Computed values

| formula | symmetry | system | theory | remark | low-field ordinary Hall constant at 295 K for a field applied along the a direction (positive if hole-like) [×10⁻¹⁰ m³/C] | ordinary Hall effect (OHE) coefficient in a weak b-axis magnetic field at 295 K (negative for electrons) [×10⁻¹⁰ m³/C] | low-field ordinary R_H (295 K, H ∥ c) [×10⁻¹⁰ m³/C] | ordinary R_H at 295 K (low-field limit, directional average, negative if electron-like) [×10⁻¹⁰ m³/C] |
|---|---|---|---|---|---|---|---|---|
| Hf2Al3 | Fdd2 | r2SCAN structure, axes c < a < b | LAK + Boltzmann transport with a constant relaxation time | the same calculation in r2SCAN missed its lab check on Hall coefficients for a constant mean free path | 3.48 | 2.79 | 3.86 | 3.38 |
| orthorhombic titanium copper silicide (TiCuSi) | Pnma, #62 | r2SCAN structure, axes b < a < c | HSE06 + Boltzmann transport with a constant relaxation time | the same calculation in r2SCAN missed its lab check on Hall coefficients for a constant mean free path | 1.43 | 5.40 | 3.27 | 3.37 |